compound  symmetry  case  method  remark  result
aqueous cleavage of the Ge-Ge bond of GeH2-Ge on an edge of a ten-atom cage cut from germanium and capped with H, as on a (100) face (a cluster model of germanium) by water  -  direct pathway with no adduct intermediate, in pure water, 3 extra water molecules treated explicitly  ωB97M-V/SMD//B3LYP-D4  this method missed its lab check; no saddle was found, so a constrained structure stands in for it  electronic energy of the first transition state relative to the separated reactants (Ge-O forms, Ge-Ge breaks and H transfer) 126.7 kJ/mol
amorphous oxide with a metal composition of In:Ga:Zn = 4:1:1  -  O atom (bonded to 2 In, 1 Ga and 1 Zn; 3.35 Å from the defect) at two interstitial H from a split H2 (charge 0; as one H on metal and a hydroxyl; the metals nearest to either H are In at 1.8 Å, In at 2.6 Å, In at 2.6 Å, In at 2.6 Å and In at 2.7 Å)  LAK on r2SCAN geometries  such values missed their lab check; a learned potential made the glass  ¹⁷O NMR quadrupolar coupling parameter C_Q 1.75 MHz
H2O2* → OOH* + H* on Mo(110) already carrying 4.5 × 10¹⁴ N(CH3)2/cm²  -  periodic surface cell of 1.12 square nanometres  harmonic transition-state theory on rev-vdW-DF2  this method missed its lab check on clean surfaces' barriers; the path may rise further; only an estimate, as no saddle converged; further bonds break past the saddle  base-10 logarithm of the forward reaction rate constant in s⁻¹ at 200 °C 11.4; base-10 logarithm of the forward reaction rate constant in s⁻¹ at 300 °C 11.5; base-10 logarithm of the forward reaction rate constant in s⁻¹ at 400 °C 11.6; lg(k_rev/s⁻¹) at 300 °C, site-normalised, unit coverages 9.4; common logarithm of the reaction probability per surface collision from the gas phase at 300 °C, layer blocking not included -1.2
rhodium monosilicide (RhSi)  Pnma, orthorhombic  Au diffusing by the vacancy mechanism, replacing silicon, paired with a silicon vacancy, b the shortest and c the longest axis  RPBE on r2SCAN geometries  not checked against measurements  vacancy–solute binding energy, positive for attraction 0.56 eV
slab of GaN(0001) passivated with OH on ¾ of its uppermost Ga atoms and H2O on the remaining ¼  -  etch step *Ga + *OH + HBr(g) → *Ga-Br + H2O(g) (HBr turning OH into H2O), in-plane supercell area: 1.05 nm2  r2SCAN+rVV10  other bonds change too; the polar slab has an unscreened field; the saddle covers only a later part of the step; the saddle may be that of another motion; the surface is metastable, as it has a lower form  ZPVE correction to the energy barrier measured from the first point of the pathway 0.01 eV; zero-point energy correction to the transition-state energy, relative to the separated reactants 0.14 eV
oxidative addition reaction RuCl4 + N2H4 → Ru(NH2)2Cl4 in the gas phase  -  -  ωB97X-D3(BJ)  a ground state's spin is unsure  net charge on the Ru atom in reactant 1 by Hirshfeld partitioning 0.51 e
P42/nmc tetragonal Hf0.75Zr0.25O2 containing 6.25% titanium on the metal sites  -  zero stress, one Hf23Zr7Ti2O64 special quasirandom structure (SQS)  r2SCAN+rVV10  not checked against measurements  minimum pseudocubic lattice parameter 5.051 Å; intermediate pseudocubic lattice constant 5.052 Å; length of the longest pseudocubic cell edge 5.195 Å
ordered Mg0.5Zn0.5O  Pmc21, orthorhombic  Ag_{i}, alloy with an ordered atomic arrangement  HSE06  -  distance between Ag and its nearest neighbor O in the +2 charge state 1.98 Å; distance between Ag and its nearest neighbor O in the +1 charge state 2.13 Å
sinoite (disilicon dinitride oxide)  -  Bi_{Si}, N↑ − N↓ equivalent to 1 μB at q = -2 and 0 μB at q = -3, higher-lying local minimum at q = -2  r2SCAN  it has rearranged away from the named sites; one charge is never the lowest (negative U); the same atoms are lower as another defect; this method missed its lab check  (-2/-3) thermodynamic transition level above the valence band edge 4.66 eV; (-2/-3) thermodynamic transition level below the conduction band edge 0.96 eV
diffusion of the pair of substitutional W and a vacancy on Ta sites along the (11-21) twin boundary in WC-type TaN  -  -  PBEsol  not checked against measurements; not relaxed in its magnetic state  minimum migration barrier over directions, relative to the bulk value -1.60 eV; migration barrier in the easiest direction minus the bulk's, plus the segregation energy -2.69 eV
lone zirconium atom on a free-standing one-layer 1H-MoSe2 membrane with one missing Se atom in the top face  -  adsorption from the upper side, relaxed  r2SCAN+rVV10  this method missed its lab check  h above the central plane of the sheet 2.00 Å
the reaction SiH3N(C(CH3)(NCH(CH3)2))(CH(CH3)2)* → SiH2N(C(CH3)(NCH(CH3)2))(CH(CH3)2)* + H* on Co/Si-terminated CoSi2(110)  -  -  RPBE//rev-vdW-DF2  it probably has a faster way to split; the top lies below the separated reactants or products  apparent activation energy relative to the gas-phase reactant 1.29 eV
OH-terminated amorphous InGaZnO4 (6.9 OH nm⁻²)  -  band of the umbrella of CH3 bonded to Ga (2 modes per cell) at the reacting site before the step O-GaMe2* + H2O → O-GaMe(OH)* + CH4 (earlier: GaMe3 binds at O-H and loses Me as CH4), slab model with a cell area of 1.2 nm²  PBEsol  such values missed their lab check in r2SCAN+rVV10; one small patch, and a learned potential made the glass; noisy force constants  intensity-weighted band center in the harmonic approximation 1163 1/cm
wurtzite cadmium(II) selenide  P63mc, hexagonal  Nb_{Cd}  HSE06  -  ZPL position for electron capture by a center of charge +2 0.99 eV; lattice relaxation energy for electron capture by the +2 charge state 0.30 eV; average vibrational quantum for electron capture by a centre of charge +2 23 meV; lower bound on the HR factor for electron capture at charge +2 13.0; classical nonradiative multiphonon (NMP) barrier for electron capture in charge state +2 0.39 eV; luminescence peak if a centre of charge +2 captures an electron radiatively 0.69 eV
bare W(110) surface  -  F atom (bonded to C; one of 3 alike) of intact adsorbed CF3COOH, adsorbed at a surface density of 0.88 × 10¹⁴ per cm²  r2SCAN on r2SCAN+rVV10 geometries  -  ground-state Bader charge of F -0.67 e; Bader atomic charge q(F) in the core-hole final state, hole charge counted 0.05 e; ΔN_Bader of the adsorbate (core-hole state minus ground state, overestimates charge transfer) 0.36; range (max − min) of F 1s shifts over like atoms in the initial-state approximation 0.09 eV
wurtzite zinc monoxide  P63mc, hexagonal  Al_{Zn}-Ag_{Zn} complex, ground-state configuration in each charge state  r2SCAN  not checked against measurements  lowest principal value of the force dipole tensor at defect charge q = 0 (positive when it dilates the crystal) 2.9 eV; median of the three elastic dipole tensor eigenvalues for the defect with charge 0 (positive when the crystal tends to expand) 3.2 eV; maximum eigenvalue of the elastic dipole tensor P_ij for q = 0 (positive = expansive) 4.5 eV
nonpolar layered hexagonal Zn0.67Mg0.33O in which the layers are held flat, sodium substitutes for 8.33% of the cations and 4.17% of the oxygen sites are left empty to compensate  -  zero stress, one Zn28Mg16Na4O46 special quasirandom structure (SQS)  HSE06 on r2SCAN+rVV10 geometries  this method missed its lab check  computed E_gap (counting any defect levels) 2.31 eV
boron nitride (BN)  F-43m, cubic  Fe_{B}, N↑ − N↓ equivalent to 0 μB at q = +1 and 1 μB at q = 0, higher-lying local minimum at q = 0  r2SCAN  such energies were too low in their lab check  vertical emission energy for radiative capture of an electron by the defect in charge state +1 2.69 eV; vertical absorption energy for exciting an electron from the defect at charge 0 to the conduction band 3.75 eV; vertical transition energy for radiative hole capture, initial charge state 0 1.25 eV; vertical excitation energy from the VBM to the defect level, initial charge state +1 2.30 eV
a regular Al-O bond near the interface of amorphous Al2O3 on amorphous SiO2  -  0.6 Å into the amorphous Al2O3 from interface 1, total charge 0, reaction: among the atoms of Al-O + HF, a step that breaks Al-O, Al-O, Al-F and O-H and forms Al-F, Al-F, O-H and O-H  RPBE  one path at one site in one model; a more direct path may be much lower; not checked against measurements  transition-state energy, E_TS, with the bare neutral site and HF in the gas phase as the energy zero 2.12 eV
dissociation of adsorbed CH3OH into CH3O* and H* on Ir(111) bearing 1.9 hexafluoroacetylacetonate per nm²  -  1.61 nm² cell, hfac: hexafluoroacetylacetonate  rev-vdW-DF2  this method missed its lab check on clean surfaces' barriers; the barrier may be too high, as the path starts above the reactants' lowest state; the clean surface's cell may differ in width  transition-state energy relative to that on the clean surface, both referenced to the gas phase 0.12 eV
elementary step Ru(CH3CH(CH2)CH3)Cl3* → Ru(CH3C(CH2)CH3)Cl3* + H* on the mixed Al/Ru termination of RuAl(110)  -  -  r2SCAN+rVV10//rev-vdW-DF2  the same calculation in rev-vdW-DF2 missed its lab check; close to its periodic image, so may depend on the cell's size; the slab's lower magnetic state isn't used  activation energy (E_a) relative to the adsorbed reactant state 0.57 eV
adlayer of cod on Al/Cu-terminated θ-CuAl2(101)  -  1.41 nm² cell, cod: 1,5-cyclooctadiene  RPBE//rev-vdW-DF2  not checked against measurements; at best metastable in rev-vdW-DF2; a forced packing, past saturation  integral adsorption energy per adsorbate at 4.3 nm⁻² (negative if bound) 2.21 eV
near-interface Hf_Ga in an a-Al2O3/a-InGaZnO4 stack  -  0.4 Å into the amorphous InGaZnO4 from interface 2, at a site bonded to 5 O, Fermi level at the VBM of amorphous InGaZnO4, against hcp Hf and α-Ga  HISS  one site in one model; a hybrid's energy for a metal is a doubtful reference; not checked against measurements  formation energy (q = +1) -8.37 eV
gas-phase reaction of Ta(CH3)3Cl2 with CH3C(O)OH to form Ta(CH3C(O)O)(CH3)2Cl2 by proton transfer and CH4 elimination  -  -  ωB97X-D3(BJ)  -  ΔS_r(T = 298 K, P = 1 bar) -29.9 J/(mol K); zero-point vibrational energy contribution to the heat of reaction -1.9 kJ mol⁻¹
amorphous In-Ga-Zn oxide (In:Ga:Zn = 1:2:1)  -  O atom (bonded to 1 In, 2 Ga and 1 Zn; 3.46 Å from the defect) at interstitial H (charge +1; as a hydroxyl; nearest metals In at 2.6 Å, Zn at 2.7 Å, In at 2.8 Å, Zn at 2.9 Å and In at 3.0 Å)  LAK on r2SCAN geometries  such values missed their lab check; a learned potential made the glass; the sign means little, as η is near 1  ¹⁷O NMR quadrupolar coupling parameter C_Q 2.55 MHz
amorphous Ti47N33O20 with one Ti atom replaced by Be  -  mean of the per-site values  r2SCAN  a learned potential made the glass  local magnetic moment of Be 0 Bohr magnetons; shortest Be–X distance (X = any atom) 1.66 Å
rutile germanium(IV) oxide  P42/mnm, tetragonal  Os_{Ge}, total magnetic moment 2 μB for q = 0 and 1 μB for q = -1  DD-r2SCAN  -  mass-weighted atomic displacement between the relaxed 0 and -1 charge states 0.80 amu^½ Å; maximum displacement of any atom between the q = 0 and q = -1 geometries 0.05 Å
vanadium disilicide (VSi2)  P6222, hexagonal  freestanding nanowire (growth direction [2-1-10], diameter 1.17 nm), 39-atom V13Si26 repeat unit  r2SCAN  partly reconstructed from the ideal cut; magnetic here, unlike the bulk, perhaps spuriously  maximum atomic magnetic moment 1.87 Bohr magnetons; minimum atomic magnetic moment m_min (negative when opposite to the largest moment) -0.62 Bohr magnetons; summed site magnetic moments Σm_i per 39-atom cell 1.52 Bohr magnetons
the reaction Ni(acac)2* → Ni(acac)* + acac* on Ni/Si-terminated NiSi(111) precovered with 2.6 H per nm²  -  1.54 nm² cell, acac: acetylacetonate  harmonic transition-state theory on optB88-vdW//rev-vdW-DF2  the same calculation in rev-vdW-DF2 missed its lab check on clean surfaces' barriers; the layer rearranges into a higher form than its reference, and a lower one may exist; the path may rise further; only an estimate, as no saddle converged; may be too fast, as any rise to the separated fragments isn't counted; DFT didn't follow the whole path  base-10 logarithm of the forward reaction rate constant in s⁻¹ at 200 °C 4.1; base-10 logarithm of the forward reaction rate constant in s⁻¹ at 300 °C 5.4; base-10 logarithm of the forward reaction rate constant in s⁻¹ at 400 °C 6.3; common logarithm of the reaction probability per surface collision from the gas phase at 300 °C, layer blocking not included 0.0
titanium(III) nitride (TiN)  Fm-3m, cubic  (221) face, stepped surface vicinal to Ti-ended (111), unreconstructed, first excited edge termination in PBEsol at mid-range μ, 2-fold coordinated Ti as least-coordinated atom, 0.33 fewer N atoms per period than bulk and terraces  LDA on rescaled PBEsol geometries  not checked against measurements  specific surface energy (chemical potentials midway between the pure elements' limits) 4.66 J/m²
reaction HCl* → Cl* + H* on Al-terminated γ-TiAl(110) precovered with 11.0 Cl per nm²  -  periodic surface cell of 1.37 square nanometres  harmonic transition-state theory on optB88-vdW//rev-vdW-DF2  the same calculation in rev-vdW-DF2 missed its lab check on clean surfaces' barriers; the layer has a lower arrangement that the search missed; the surface itself rearranges; counts from the reactant's rearranged layer; the top may be too high, as its layer is in a higher form than the reactant's; may include a further rebuilding of the surface; the layer is metastable  common logarithm of the reaction probability per surface collision from the gas phase at 300 °C, layer blocking not included -21.5
the reaction Ni(dmap)2(g) + 2 SiH4(g) → Ni(s) + 2 SiH3OCH(CH2N(CH3)2)(CH3)(g) + H2(g)  -  dmap: 1-dimethylamino-2-propoxide  r2SCAN+rVV10//rev-vdW-DF2  this method missed its lab check, putting depositions too far uphill  E_elec(products) − E_elec(reactants) -2.10 eV; Δ_rG at 200 °C, p_i = 1 bar for every gas -2.30 eV; Δ_rG at 300 °C, p_i = 1 bar for every gas -2.35 eV; Δ_rG at 400 °C, p_i = 1 bar for every gas -2.40 eV